Simulation summary

trigonal EuCd₂As₂(0001) slab [#164], 21.8 Å film by PBE -> surface energy 0.41 J/m2
ScAlN2 [R-3m], (11-20) surface, 4.6 Å film by MACE-MPA-0+D3(BJ) (machine-learned potential) -> surface energy 3.17 J/m2
monoclinic RuIr₅(010) slab [#12], 8.1 Å film by r2SCAN (remark: doubtful: it includes the strain energy of another functional's geometry) -> surface energy 3.16 J/m2
fct CoPt(110) slab, 7.6 Å film by r2SCAN (remark: doubtful: it includes the strain energy of another functional's geometry) -> surface energy 2.30 J/m2
hexagonal TiPdGe(10-10) slab [#189], 3.8 Å film by PBEsol -> surface energy 1.94 J/m2
monoclinic ordered Sc₀.₆In₀.₄N(100) slab [#12], 13.8 Å film by PET-OMAD-S (machine-learned potential) -> surface energy 2.44 J/m2
zinc-blende gallium monophosphide(110) slab [#216], 5.8 Å film by LDA (VWN) (remark: doubtful: it includes the strain energy of another functional's geometry) -> surface energy 1.05 J/m2; vs experiment: surface energy 0.94 J/m² ((110) face, fracture energy, fracture experiments)
Hf2PtNiGe2 [R3m], (11-20) surface, 8.4 Å film by SevenNet-0 (machine-learned potential) -> surface energy 1.47 J/m2
orthorhombic InGaAlSb₃(100) slab [#44], 11.1 Å film by PBE (remark: doubtful: it includes the strain energy of another functional's geometry) -> surface energy 0.43 J/m2
rock-salt ScN [Fm-3m], (001) surface, 8.9 Å film by r2SCAN -> surface energy 1.37 J/m2
trigonal SrGaAl₂Si(11-20) slab [#164], 4.2 Å film by PBE -> surface energy 0.76 J/m2
GaAlS3 [C2/m], (010) surface, 3.6 Å film by PBEsol -> surface energy 0.37 J/m2